dhcp Nd (P63/mmc): theory against experiment

### Bulk modulus
| source | value | notes |
|---|---|---|
| DFT (r2SCAN) | 33 GPa | calculated |
| measured | 32.6 GPa | piston-cylinder compression |
| measured | 32.67 GPa | hexagonal |

### Shear modulus
| source | value | notes |
|---|---|---|
| DFT (r2SCAN) | 18 GPa | calculated |
| measured | 16.6 GPa | dhcp |
| measured | 16.3 GPa | α, double close-packed hexagonal, 300 K |
| measured | 16.5 GPa | α, double close-packed hexagonal, 300 K |
| measured | 16 GPa | polycrystal, 298 K |